r2SCAN run on ScRh6Ga5 in C2/m, neutral Rh vacancy (next to 7 Ga, 6 Rh and 1 Sc), 36-atom cell finished: mean outward shift of the defect site's first shell of neighbours = -0.041 Å, largest shift of a host atom = 0.140 Å
r2SCAN run on Ti3Ni3Ge2Si in P-62m, neutral antisite Si on the Ni sublattice, 27-site supercell finished: mean outward shift of the defect site's first shell of neighbours = 0.009 Å, largest shift of a host atom = 0.189 Å
r2SCAN run on Ga5AlP3Sb3 in Pmm2, neutral P-site vacancy (site 3 of 3), 24-site supercell finished: mean outward shift of the defect site's first shell of neighbours = -0.076 Å, largest shift of a host atom = 0.936 Å
r2SCAN run on Hf5Ti2C7 in C2/m, neutral C-site vacancy (site 4 of 4), 42-site supercell finished: mean outward shift of the defect site's first shell of neighbours = 0.132 Å, largest shift of a host atom = 0.172 Å
r2SCAN run on Ca2Rh3Al in R-3m, neutral antisite Al on the Ca sublattice, 24-site supercell finished: mean outward shift of the defect site's first shell of neighbours = -0.085 Å, largest shift of a host atom = 0.143 Å
r2SCAN run on MgLaCu2Ga2 in C2/m, neutral La-on-Cu antisite, 24-atom cell finished: mean outward shift of the defect site's first shell of neighbours = 0.082 Å, largest shift of a host atom = 0.258 Å
r2SCAN+D3(BJ) run on In2Ga2S3Te in P3m1, neutral Te-on-S antisite (site 3 of 3), 32-atom cell finished: mean outward shift of the defect site's first shell of neighbours = 0.115 Å, largest shift of a host atom = 0.117 Å
r2SCAN run on Mn2AuN in R-3m, neutral Mn-site vacancy, 28-site supercell finished: mean outward shift of the defect site's first shell of neighbours = 0.156 Å, largest shift of a host atom = 0.159 Å
r2SCAN run on ScHfCo2 in P4/mmm, neutral Hf-on-Co antisite, 32-atom cell finished: mean outward shift of the defect site's first shell of neighbours = 0.042 Å, largest shift of a host atom = 0.201 Å
r2SCAN run on Ag2ZnGeTe4 in I-42m, neutral antisite Zn on the Ge sublattice, 32-site supercell finished: mean outward shift of the defect site's first shell of neighbours = -0.003 Å, largest shift of a host atom = 0.138 Å
r2SCAN run on La2RhPdGe4 in Pm, neutral La-site vacancy (next to 10 Ge, 4 Pd and 1 Rh), 32-site supercell finished: mean outward shift of the defect site's first shell of neighbours = -0.008 Å, largest shift of a host atom = 0.077 Å
r2SCAN run on WMo14Al in P4/mmm, neutral Mo-site vacancy (site 1 of 5), 32-site supercell finished: mean outward shift of the defect site's first shell of neighbours = -0.045 Å, largest shift of a host atom = 0.045 Å
r2SCAN run on Cd6ZnS4Se3 in R3m, neutral Se-site vacancy (site 3 of 3), 42-site supercell finished: mean outward shift of the defect site's first shell of neighbours = -0.507 Å, largest shift of a host atom = 0.516 Å
r2SCAN run on V2CoNiSi2 in R-3m, neutral antisite vanadium on the Ni sublattice, 24-site supercell (remark: doubtful) finished: mean outward shift of the defect site's first shell of neighbours = -0.009 Å, largest shift of a host atom = 0.110 Å
r2SCAN run on Mg3Y3IrAgCu in P3, neutral antisite Cu on the Mg sublattice, 27-site supercell finished: mean outward shift of the defect site's first shell of neighbours = -0.061 Å, largest shift of a host atom = 0.135 Å
r2SCAN run on Ba3SSe2 in C2/c, neutral Se-site vacancy (site 1 of 2), 36-site supercell finished: mean outward shift of the defect site's first shell of neighbours = 0.081 Å, largest shift of a host atom = 0.105 Å